[DFT (r2SCAN)] YbCo2Al8 (Pbam): number of 5d electrons per ytterbium atom in filled states = 2.2, centroid of the occupied Yb 5d PDOS (E_F = 0) = -3.45 eV, number of 4f electrons per ytterbium atom in filled states = 13.7, centroid of the occupied Yb 4f PDOS (E_F = 0) = -0.48 eV, number of 3d electrons per cobalt atom in filled states = 8.1, centroid of the occupied Co 3d PDOS (E_F = 0) = -2.09 eV